DFT results

formula	symmetry	case	method	remark	result
HfS2 (P-3m1) with Br on 1.04% of the S sites (3.1×10²⁰ cm⁻³)	-	bulk layered crystal, periodic array of neutral dopants, at the undoped r2SCAN+rVV10 lattice, no spin-orbit coupling	LAK on r²SCAN+rVV10 geometries	not checked against measurements	dopant-induced VB edge shift (host-core reference) -0.025 eV; spectral weight PKm(k) of the valence band edge state 99 %; Br contribution to the valence band maximum 0.4 %; shift of the conduction band minimum on doping, referenced to the host atomic cores -0.028 eV; spectral weight retained by the conduction band edge 82 %; proportion of the CBM wavefunction residing on Br 0.1 %
bixbyite indium sesquioxide	Ia-3	Ir substituting for In (Ir_In), charge +3, spin 3/2, on the In site with 6 O at a mean 2.18 Å, about S6 symmetry, nucleus: O with 1 Ir at 1.93 Å and 3 In at 2.27 to 2.38 Å, 1.93 Å from the atom with the most spin, mean of 6 alike	hybrid DFT (HSE06)	-	¹⁷O principal hyperfine coupling constant (smallest in magnitude) 5.69 MHz; oxygen-17 hyperfine interaction tensor eigenvalue with the middle absolute value -6.29 MHz; ¹⁷O principal hyperfine coupling constant (largest in magnitude) -12.2 MHz; core contribution to the ¹⁷O Fermi contact term 7.09 MHz
β-gallia	-	complex formed by F substituting for O and Zn substituting for Ga (F_O–Zn_Ga), charge +1, spin 1/2, on the Ga site with 4 O at a mean 1.84 Å and the O site with 3 Ga at a mean 1.91 Å, about C1 symmetry, nucleus: Ga with 4 O at 1.82 to 1.90 Å, 1.9 Å from the atom with the most spin	DD-PBE0 on HSE06 geometries	the isotropic part lacks core polarization	gallium-69 contact hyperfine constant -60.7 MHz; dipolar hyperfine coupling T(⁶⁹Ga) (A∥ = A_iso + 2T) -0.96 MHz
NbI5 adsorbed on Si-terminated NbSi2(10-12) precovered with 5.2 I per nm²	-	1.53 nm² cell	r²SCAN+rVV10//rev-vdW-DF2	the same calculation in rev-vdW-DF2 missed its lab check on clean surfaces; it may split as it lands	Ead (negative = bound) -1.24 eV
a single In adatom on bare cubic TaN(100), distorted	-	-	RPBE	the same calculation in r2SCAN+rVV10 missed its lab check on metal adatoms; a soft, vacancy-free slab, unlike the real crystal	adsorption energy relative to the free atom (negative = bound) -1.633 eV
amorphous Si3N4 with F and NH surface densities of 4.3 and 4.3 nm⁻², respectively	-	etch step (*N)3SiF + CF4(g) → (*N)2SiF2 + *N(CF3) (CF4 breaking the Si-N back bond), 1.16 nm² slab cell, reaction at the Si with starting bonds of 1.58 Å to F and 1.73, 1.77 and 1.80 Å to N, of which the 1.73 Å one is cleaved	r²SCAN+rVV10	its edge-sharing tetrahedra may be unusually reactive; one patch of a glass that a learned potential made; one site of one small amorphous model; the surface is metastable, as it has a lower form	zero-point energy correction to the reaction energy relative to the separated reactants 0.03 eV
reaction H2* → 2 H* on Ru(10-15) precovered with 1.8 chd per nm²	-	1.69 nm² cell, chd: 1,3-cyclohexadiene	optB88-vdW//rev-vdW-DF2	the same calculation in rev-vdW-DF2 missed its lab check on clean surfaces' barriers; the clean surface's cell may differ in width	coverage-induced shift of the transition-state energy from its clean-surface value, both relative to the gas phase -0.04 eV
hydroxylated monoclinic HfO2(-111) surface (2.3 terminal OH/nm², 2.3 bridging OH/nm²)	-	Si atom (in C5H12CuSi; bonded to 4 C) of the adsorbed product of the step O-H* + Cu(hfac)(vtms) → O-Cu(vtms)* + Hhfac (vtms = vinyltrimethylsilane), surface concentration Γ = 0.76 nm⁻²	HSE06 ΔSCF on r²SCAN+rVV10 geometries	not checked against measurements; the product may have lower forms	core-level Si 2p3/2 binding-energy shift (relative to Si bonded to 4 C in gaseous Cu(hfac)(vtms)) -0.56 eV
near-interface oxygen interstitial in SiO2/4H-SiC(11-20)	-	0.8 Å from interface 1 in a-SiO2, bonded to 2 Si for q = 0 and to 2 Si for q = -2	TASK	one site in one model; shallow levels aren't counted; includes a wider rearrangement of the stack; its rebonding leaves an atom further out short of a bond; the defect moves or rebonds away from this site; its depth differs with its charge	favoured charge state with the Fermi energy at the 4H-SiC VBM 0.00 e; lowest-formation-energy charge state at the 4H-SiC conduction band minimum -2 e
AuAl2	Fm-3m	interstitial S, S takes a site of Au and pushes that atom out, under 1 bar each of H2S and H2, if no compound forms	DFT (r2SCAN)	not checked against measurements; the lowest interstitial has a host atom off its site, which may take a high barrier to reach; in the undisturbed crystal it would dissolve less, bind to vacancies more strongly and perhaps move faster	common logarithm of the equilibrium S-to-host atom ratio in solid solution at 100 °C -26.8; common logarithm of the equilibrium S-to-host atom ratio in solid solution at 400 °C -15.7; common logarithm of the equilibrium S-to-host atom ratio in solid solution at 800 °C -10.4
isolated Pt adatom on Ni(111) under 1.5% biaxial compressive strain	-	-	RPBE	-	shortest adatom–Ni bond length at the global-minimum site 2.43 angstrom; perpendicular height over the clean surface's highest atom, in the most favorable site 1.97 angstrom; Bader charge in the ground-state adsorption site -0.38 e; magnitude of the Hirshfeld atomic spin population N↑ − N↓ of the adatom at the minimum-energy site 0.40 Bohr magnetons; energy cost of moving from the fcc to the hcp hollow 0.037 eV
aluminium nitride	-	Sn substituting for Al (Sn_Al), charge 0, spin 1/2, about Cs symmetry, nucleus: Al with 4 N at 1.88 to 1.89 Å, 3.06 Å from the atom with the most spin, mean of 2 alike	r²SCAN on HSE06 geometries	this charge is never the stable one; the isotropic part lacks core polarization	a_iso(²⁷Al) -8.18 MHz; axial part b of the aluminum-27 hyperfine interaction (A∥ = A_iso + 2b) 0.19 MHz
metallic rhodium	Fm-3m	manganese impurity atom on the (111) facet, unreconstructed stepped (332) slab, type-B close-packed step edge with a triangular microfacet, terraces 12.3 Å across, 8.0 Å of step per Mn atom	DFT (PBEsol)	the same calculation in r2SCAN+rVV10 missed its lab check	step-edge binding energy Eb (most favourable terrace site to most favourable step site, positive for attraction to the step) 0.19 eV; change in step formation energy per unit length when Mn moves from a terrace site to a step site -24 meV/Å; log₁₀(θ_step/θ_terrace) for the most favorable step and terrace sites in the dilute Boltzmann limit at 25 °C 3.3; log₁₀(θ_step/θ_terrace) for the most favorable step and terrace sites in the dilute Boltzmann limit at 200 °C 2.1; log₁₀(θ_step/θ_terrace) for the most favorable step and terrace sites in the dilute Boltzmann limit at 400 °C 1.5
tellurium-doped P6₃mc InN with 2.78% substitution on the nitrogen sublattice (8.9×10²⁰ dopant atoms/cm³)	-	neutral dopants in a periodic supercell, undoped r2SCAN lattice parameters	DFT (r2SCAN)	the same calculation in HSE06 missed its lab check	relative change in optical effective mass due to spin-orbit coupling for the undoped host with rigid bands at the same electron density 0.0 %
indium gallium oxide (amorphous, 1 In per 2 Ga)	-	O atom (bonded to 2 In and 2 Ga; 2.74 Å from the defect) at an O vacancy with one H 3.4 Å away (charge +1; as H on metal; the missing O was bonded to 1 In and 3 Ga; the metals nearest to the vacant site are Ga at 1.8 Å, Ga at 2.0 Å, Ga at 2.2 Å, In at 2.7 Å and Ga at 3.3 Å)	DFT (r2SCAN)	not checked against measurements; a learned potential made the glass; without the cell's charged background, about 0.2 eV higher per unit of positive charge; with the core hole its sign may differ	initial-state O 1s core-level binding energy shift relative to the O average in the defect-free film 0.08 eV; initial-state O 1s core-level binding energy shift relative to the same atom in the defect-free structure -0.16 eV
reaction NiCl* → Ni* + Cl* on Ni/Si-terminated NiSi(010) (axes b < a < c)	-	-	optB88-vdW//rev-vdW-DF2	the same calculation in rev-vdW-DF2 missed its lab check; the saddle has no imaginary mode on a rigid slab; the saddle is mainly another motion than the bond's breaking	forward activation barrier from the adsorbed reactant 0.14 eV